crystal & space group & method & energy separation between the two highest valence bands [eV] \\
\hline
monoclinic ScBiLi$_4$O$_6$ & C2, no. 5 & DFT-r2SCAN & 0.07 \\
triclinic ScAsO$_4$·H$_2$O & P$\bar{1}$, no. 2 & DFT-r2SCAN & 0.01 \\